First-principles data

1. α-cristobalite SiO2(101) with 4.9 single silanols per nm², band of the Si-O stretch of OH bonded to Si (mixed with the bend of OH bonded to Si; motion of the slab's own bonds; 5 modes per cell) at the reacting site before the step Y-O-H* + HfCl4 → Y-O-HfCl3* + HCl (earlier: YCp3 binds at O-H and loses Cp as CpH, then H2O replaces the grafted group's Cp with OH, releasing CpH (twice)), 1.6 nm² cell: r²SCAN+rVV10 (remark: one OH had gained or lost an atom beforehand, which the equation doesn't show) d_avg of the bonds involved in the stretching mode 1.631 Å